Calculations on La2Zn3Sb4 (space group P-43m) (1 GPa) with PBEsol yield a volume of 35 Å³/atom.
Calculations on Ge2SbGaS5 (space group P3m1) with LDA yield a volume of 19 Å³/atom.